Computed values

## Ibam SiS2(010) on F-43m GaAs(100)
r2SCAN+rVV10 results
work of separation: 0.309 J/m²
shortest distance across: 3.08 Å
interface dipole: -0.673 eV